First-principles data

compound & space group & system & theory & remark & result \\
\hline
Cd4S3Te & P3m1 & - & MACE-MPA-0 (machine-learned potential) & - & lowest ω$_{opt}$(Γ) (< 0 if imaginary) 25.86 cm^-1 \\
lutetium disilicide & P6/mmm & +0.5% biaxial strain in the (0001) plane & MACE-MPA-0 (machine-learned potential) & - & energy relative to the unstrained structure 0.524 meV per atom; ⟨σ$_{∥}$⟩ (tension positive) 0.937 GPa \\
Cd1 O4 Zn3 & Amm2 & +1.5% biaxial strain in the (001) plane & SevenNet-l3i5+D3(BJ) (machine-learned potential) & without LO-TO splitting & highest Γ-point phonon frequency 530 cm^-1 \\
Ge1 Ni2 Pt2 Si3 & Pm & - & RPBE & - & atomic volume 14.6 A^3/atom \\